Simulation summary

rhombohedral ZnHfN2 (R-3m); r²SCAN shifted to the HSE06 gap; static refractive index n(0) 2.57; electronic dielectric constant 6.59; refractive index at a wavelength of 589 nm 2.72; long-wavelength birefringence 0.086; birefringence at 589 nm 0.094; direct absorption edge (α = 1 μm⁻¹) 3.27 eV
hexagonal Zr10In3Bi3 (P-62m); r2SCAN meta-GGA; mean atomic volume 23.3 Å^3/atom
trigonal YGaGe (P3m1); r2SCAN meta-GGA (remark: metallic, and in good metals electrons carry most of the heat); ratio of bulk to shear moduli (K/G) 1.60; longitudinal wave velocity 4.78 km/s; transverse sound velocity 2.79 km/s; average acoustic velocity 3.10 km/s; Debye temp. 334 K; minimum phonon thermal conductivity 0.76 W/m-K
monoclinic Ag6TeS2 (C2/m); r²SCAN+rVV10; 3p orbital population per S atom (occupied states) 4.9; occupied S 3p band center relative to the Fermi level -3.77 eV
tetragonal CaY2Ga2 (P4/mbm); r2SCAN meta-GGA; 4d orbital population per Y atom (occupied states) 2.0; occupied Y 4d band center relative to the Fermi level -1.41 eV; 4s orbital population per Ga atom (occupied states) 1.2; occupied Ga 4s band center relative to the Fermi level -6.01 eV; 4p orbital population per Ga atom (occupied states) 2.7; occupied Ga 4p band center relative to the Fermi level -1.46 eV
cubic LiPaNi4 (F-43m); r2SCAN meta-GGA; interband ε2 at 3 eV 18; interband ε2 at 5 eV 9.3
LiTl2AgSe4 (I-4); r²SCAN+rVV10; electron effective mass in the ab plane 0.084 mₑ; electron mass parallel to the c-axis 0.099 mₑ
triclinic C9H8N2O (P-1); r²SCAN+SOC; valence-band spin splitting Δv 0.00 meV; k-linear spin-splitting coefficient of the valence band 0.00 eV Å; CB spin splitting 0.00 meV; k-linear conduction-band spin-splitting coefficient 0.00 eV Å
monoclinic Ca2Pd6P (C2/m); r2SCAN meta-GGA; real part ε1 of the complex permittivity for 633 nm light -2.1; Im(ε) at 633 nm 16
orthorhombic YNi2Ge (Pnma); r2SCAN meta-GGA; real part ε1 of the complex permittivity for 633 nm light -2.8; Im(ε) at 633 nm 23
monoclinic C18H12N2S2 (C2); r²SCAN+rVV10; distance to the convex hull 232 meV/atom; atomization energy per atom 5.30 eV atom⁻¹; mass per unit volume 1.46 g cm⁻³
hexagonal La4FeOS6 (P6_3mc); r2SCAN meta-GGA; conduction-band density-of-states effective mass 6.0 mₑ; CB effective density of states at 300 K 3.7e+20 cm^-3; splitting between the lowest CB and the next like-spin CB 0.00 eV; energy of the opposite-spin conduction band minimum above the CBM 1.54 eV; hole effective mass mh* 23 mₑ; mdh* 10 mₑ
LaMnRu (Imma); r2SCAN meta-GGA; unscreened free-carrier plasma energy ħω_p 2.80 eV; minimum unscreened plasma energy over polarizations 2.10 eV; energy of the lowest plasmon mode 13.07 eV; solar absorptivity of the opaque material 42 %; light transmittance τv of a 10 nm layer 19 %; spectral width of the indefinite-permittivity range 0.00 eV
monoclinic Ba4As2BrCl (P2/m); r²SCAN+rVV10; average QTAIM charge of Ba 1.37 e; average QTAIM charge of As -1.87 e; average QTAIM charge of Br -0.85 e; average QTAIM charge of Cl -0.88 e
orthorhombic Ba3SiI2 (Fddd); r²SCAN+rVV10; C11 37.7 GPa; C12 8.2 GPa; C13 21.6 GPa; C22 50.2 GPa; C23 7.4 GPa; C33 39.8 GPa
monoclinic Sr2CoN2 (C2/m); r2SCAN meta-GGA; shear modulus 30.1 GPa; Young modulus 77.8 GPa; Poisson coefficient 0.29; mass per unit volume 4.90 g cm⁻³; B 58.2 GPa; universal anisotropy index (5G_V/GR + KV/KR − 6) 1.6
orthorhombic YAgIn (Pnma); r2SCAN meta-GGA; 5p orbital population per In atom (occupied states) 2.7; occupied In 5p band center relative to the Fermi level -2.05 eV
BaVN2 (Cmce); r2SCAN meta-GGA; mean Bader basin volume V_Bader of Ba 24.7 Å3; mean Bader basin volume V_Bader of V 8.9 Å3; mean Bader basin volume V_Bader of N 16.3 Å3
rhombohedral Mn3PtS8 (R-3m); r²SCAN+rVV10; average QTAIM charge of Mn 1.34 e; average QTAIM charge of Pt 0.54 e; average QTAIM charge of S -0.57 e
cubic Ni6Ga2H (Fm-3m); r2SCAN meta-GGA; calculated Eg 0.00 eV
rhombohedral K3La3CeS8 (R-3m); r²SCAN+rVV10 shifted to the HSE06 gap; static refractive index n(0) 2.12; electronic dielectric constant 4.50; refractive index at a wavelength of 589 nm 2.24; long-wavelength birefringence 0.175; birefringence at 589 nm 0.235; direct absorption edge (α = 1 μm⁻¹) 2.87 eV
monoclinic SrBiCuS3 (P2_1/m); r²SCAN shifted to the HSE06 gap+SOC; 589 nm refractive index along an indicatrix axis inclined at 22° to a 3.08; refractive index for 589 nm light polarised parallel to the b-axis 3.23; 589 nm refractive index for polarization 35° off the c-axis 3.42
monoclinic LuAsP4 (P2_1/m); r2SCAN meta-GGA; conduction-band effective mass along the bc-plane normal 0.33 mₑ; electron mass parallel to the c-axis 0.40 mₑ; b-axis electron effective mass 0.68 mₑ
trigonal Na3LaP2 (P-3m1); r2SCAN meta-GGA; conduction-band density-of-states effective mass 3.0 mₑ; CB effective density of states at 300 K 1.3e+20 cm^-3; energy separation to the next conduction band 0.87 eV; hole effective mass mh* 0.85 mₑ; mdh* 3.0 mₑ; effective density of states in the valence band at 300 K 1.3e+20 cm^-3